Computed values

## isolated slab with 16 metal-atom layers built from bulk P42/nmc HfO2 in the (112) orientation, 3.6 x 3.6 x 5.2 Å reference cell for hkl, uncovered surfaces, symmetry kept fixed
one-shot HSE06 on r2SCAN+rVV10 orbitals and geometries results
remark: not checked against measurements; keeps its phase only while its symmetry is held; the k-mesh can miss a band edge
energy from the valence band maximum to the vacuum level (average of both surfaces): 6.36 eV
average electron affinity (EA) of the top and bottom surfaces: 1.24 eV
computed Eg (counting any surface states): 5.13 eV

## Si3Ge (P-4m2) with a substitutional Te concentration of 7.5×10²⁰/cm³ (2.08% of Si lattice sites), ordered alloy, periodic array of neutral dopants, site beside 2 Si and 2 Ge, at the undoped r2SCAN lattice, site symmetry mm2, no spin-orbit coupling
HSE06 on r2SCAN geometries results
remark: this method missed its lab check; another form is close in energy, and other methods may prefer it
computed change in Eg on adding as many electrons to the undoped host in jellium: -0.077 eV

## 4H-SiC(0001) with one OH bonded to every surface silicon atom, etch step (*C)3Si(OH) + HCl(g) → (*C)3SiCl + H2O(g) (HCl replacing OH), 0.98 nm² surface cell
rev-vdW-DF2//r2SCAN+rVV10 results
remark: r2SCAN+rVV10 missed its lab check on barriers; on the hexagonally stacked one of this polytype's two terraces; the saddle may be that of another motion
activation energy Ea with respect to the adsorbed reactant state: 2.49 eV
ΔE‡ measured from the separated reactants: 2.19 eV
backward activation energy Ea,b (adsorbed products as reference): 2.27 eV

## unimolecular decomposition of SeO2F(g) to SeO2(g) and F(g)
CCSD(T)//ωB97X-D3(BJ) results
remark: not checked against measurements
dissociation energy at 0 K: 1.68 eV